Simulation summary

| formula | symmetry | system | method | remark | result |
|---|---|---|---|---|---|
| gaseous HNSi | - | name: iminosilylene | PBE0-D3(BJ)//ωB97X-D3(BJ) | this method's mean absolute error is over its lab check's limit; more diffuse functions might bind the anion more; the ion is at best metastable | EA (adiabatic) -0.08 eV |
| amorphous Ga-Zn oxide (Ga:Zn = 1:1) | - | Ga atom (neighbours O at 1.84, 1.86 and 1.87 Å; H at 1.57 Å; nearest metal Ga at 2.97 Å; 1.57 Å from the defect) at an O vacancy holding one H (charge -1; as H on metal; the missing O was bonded to 3 Ga; nearest metals Ga at 1.8 Å, Ga at 1.9 Å, Ga at 2.3 Å, Zn at 3.1 Å and Zn at 3.2 Å) | LAK on r²SCAN geometries | such values missed their lab check; a learned potential made the glass; metals trap two of the electrons, and in HSE06 such forms are almost never as stable as charge +1 | C_Q(⁷¹Ga) -10.0 MHz; EFG asymmetry parameter η 0.86 |
| bare (111)-oriented gold surface | - | ordered monolayer of the thiol C12H10S (R-SH → RS* + ½ H2, R = biphenyl-4-yl), packing density 3.43 molecules/nm², 1 per supercell | optB88-vdW on rev-vdW-DF2 geometries | not checked against measurements; noisy by about 0.05 eV; without the herringbone reconstruction | surface work function prior to functionalisation 5.49 eV |
| Mg + V system (two neutral atoms in free space) | - | lowest state found, impact parameter b = 0, vs. Ecm | scalar-relativistic MP2 | not checked against measurements; less sure, as one determinant describes the pair poorly | minimum approach distance at an energy of 10 eV 1.473 Å; minimum approach distance at an energy of 100 eV 0.899 Å |
| TiSi2 | Fddd | O interstitial defect (O_i), in equilibrium with O2 at 1 bar, compound phases excluded | RPBE on rescaled r²SCAN geometries | not checked against measurements; beyond the dilute limit, so only a formal value | log10 of the oxygen solubility (atoms per host atom) at 100 °C 2.1; log10 of the oxygen solubility (atoms per host atom) at 400 °C -0.8 |
| ZrF4 (β polymorph), (100) surface | - | reaction Zr* + F* + Htfac(g) → Zr(tfac)* + HF(g) (tfac = trifluoroacetylacetonate) at a top Zr atom (originally bonded to 6 F), cell area 1.54 nm² | RPBE//r²SCAN+rVV10 | not checked against measurements | ΔE_uptake of the ligand 0.28 eV |
| low quartz (SiO2) | - | P atom occupying a Si lattice site (PSi), total magnetization (μB): 1 for q = 0, 0 for q = -1, metastable minimum for q = -1 | HISS | one charge is never the lowest (negative U); such values missed their lab check | Franck–Condon shift dFC in charge state 0, from the geometry of charge state -1 2.11 eV; Huang–Rhys factor in charge state 0, starting from the geometry of charge state -1 40; effective vibrational energy ħΩ of the charge 0 state along the 0/-1 configuration coordinate 47 meV; Franck–Condon shift dFC in charge state -1, from the geometry of charge state 0 2.27 eV; Huang–Rhys factor in charge state -1, starting from the geometry of charge state 0 43; effective vibrational energy ħΩ of the charge -1 state along the 0/-1 configuration coordinate 48 meV |
| amorphous In-Ga-Zn oxide (In:Ga:Zn = 1:2:1) | - | O atom (bonded to 2 In and 1 Ga; 1.69 Å from the defect) at interstitial H (charge +1; as a hydroxyl; nearest metals Zn at 2.4 Å, Ga at 2.4 Å, In at 2.4 Å, Ga at 2.8 Å and In at 2.8 Å) | DFT-r2SCAN | not checked against measurements; a learned potential made the glass; without the cell's charged background, about 0.2 eV higher per unit of positive charge; with the core hole its sign may differ | O 1s binding energy shift in the initial-state approximation, relative to the O mean in the pristine film 0.30 eV; initial-state ΔBE(O 1s) vs. the same atom without the defect 0.38 eV |